Calculations on thermal ALD of NiAl on Al-terminated NiAl(100) from Ni(Me-amd)2, then Al(CH3CH(CH2)CH3)3 (doses: 10 Pa for 2 s then 100 Pa for 10 s, with 5 s purges, Me-amd: N,N'-dimethylacetamidinate) with a mean-field microkinetic model on rev-vdW-DF2 (worse than guessing on published processes) (remark: this model missed its lab check; growth from the precursor alone may be false; the precursor already loosens a ligand as it lands; the model has no sink for the precursor's carbon, so any that stays limits growth; saturation is unsure, as dense layers rebuild the surface; by-products leave only because the model's crowding weakens their binding; unlimited, CVD-like growth from an endless supply of gas, off the film's composition, with solid C favoured; the co-reactant alone keeps depositing its own metal; not yet steady) yield a net areal density of Al atoms added per cycle at 100 °C of 46 atoms/nm² and a net areal density of Ni atoms added per cycle at 100 °C of 5.7 atoms/nm². With a mean-field microkinetic model on r2SCAN+rVV10//rev-vdW-DF2 (worse than guessing on published processes), we obtain for thermal ALD of ZrAl3 on Al-terminated D023-ZrAl3(110) from Zr(N(CH3)2)4, then Al(N(CH3)2)3, then H2 (doses: 10 Pa for 2 s then 100 Pa for 10 s then 100 Pa for 10 s, with 5 s purges) (remark: this model missed its lab check; growth from the precursor alone may be false; the model has no sink for the precursor's carbon, so any that stays limits growth; saturation is unsure, as dense layers rebuild the surface; unlimited, CVD-like growth from an endless supply of gas, with solid ZrC favoured; the amount may depend on the film's assumed reach; the precursor alone deposits more if its residues can form a compound) a net areal density of Al atoms added per cycle at 400 °C of 200 atoms/nm² and a net areal density of Zr atoms added per cycle at 400 °C of 40 atoms/nm². With a mean-field microkinetic model on RPBE//rev-vdW-DF2 (worse than guessing on published processes), we obtain for thermal ALD of CuAl on Al/Cu-terminated η2-CuAl(001) (axes b < c < a) from [Cu(Me-amd)]2, then AlH(CH3)2 (doses: 10 Pa for 2 s then 100 Pa for 10 s, with 5 s purges, Me-amd: N,N'-dimethylacetamidinate) (remark: this model missed its lab check; growth from the precursor alone may be false; the precursor already loosens a ligand as it lands; the model has no sink for the precursor's carbon, so any that stays limits growth; unlimited, CVD-like growth from an endless supply of gas, off the film's composition, with solid C favoured; the amount may depend on the film's assumed reach; the co-reactant alone keeps depositing its own metal) a net areal density of Al atoms added per cycle at 300 °C of 130000 atoms/nm² and a net areal density of Cu atoms added per cycle at 300 °C of 6.3 atoms/nm². Calculations on thermally activated (plasma-free) ALD of Ni2Al3 on Ni2Al3(10-11) with Al termination, exposures in the order NiCl2, Al(CH3)3, H2 (doses: 10 Pa for 2 s then 100 Pa for 10 s then 100 Pa for 10 s, with 5 s purges) with a mean-field microkinetic model on RPBE//rev-vdW-DF2 (worse than guessing on published processes) (remark: this model missed its lab check; growth may be false or begin too cold, as the functionals may put it too far downhill; growth from the precursor alone may be false; self-limited growth, off the film's composition, with solid C favoured; the amount may depend on the film's assumed reach) yield a net areal density of Al atoms added per cycle at 300 °C of 9.0 atoms/nm², a net areal density of Ni atoms added per cycle at 300 °C of 9.1 atoms/nm², a net areal density of Al atoms added per cycle at 400 °C of 59 atoms/nm² and a net areal density of Ni atoms added per cycle at 400 °C of 22 atoms/nm². Calculations on thermal ALD of Al3Ti on Al-terminated Al3Ti(110) from Ti(N(CH3)2)3Cp, then AlH(CH3)2 (doses: 10 Pa for 2 s then 100 Pa for 10 s, with 5 s purges) with a mean-field microkinetic model on rev-vdW-DF2 (worse than guessing on published processes) (remark: this model missed its lab check; the model has no sink for the precursor's carbon, so any that stays limits growth; the cycles deposit an excess of the co-reactant's metal, with solid C favoured; the co-reactant alone keeps depositing its own metal) yield a net areal density of Al atoms added per cycle at 100 °C of 34 atoms/nm² and a net areal density of Al atoms added per cycle at 400 °C of 900 atoms/nm². With a mean-field microkinetic model on rev-vdW-DF2 (worse than guessing on published processes), we obtain for thermal ALD of CuAl2 on Al/Cu-terminated θ-CuAl2(101) from Cu(acac)2, then AlH(CH3)2 (doses: 10 Pa for 2 s then 100 Pa for 10 s, with 5 s purges, acac: acetylacetonate) (remark: this model missed its lab check; growth from the precursor alone may be false; the precursor already loosens a ligand as it lands; the model has no sink for the precursor's carbon, so any that stays limits growth; saturation is unsure, as dense layers rebuild the surface; the cycles deposit an excess of the co-reactant's metal, off the film's composition, with solid Al2O3 favoured; the co-reactant alone keeps depositing its own metal; not yet steady) a net areal density of Al atoms added per cycle at 300 °C of 40000 atoms/nm², a net areal density of Cu atoms added per cycle at 300 °C of 1.2 atoms/nm², a net areal density of Al atoms added per cycle at 400 °C of 72000 atoms/nm² and a net areal density of Cu atoms added per cycle at 400 °C of 0.75 atoms/nm².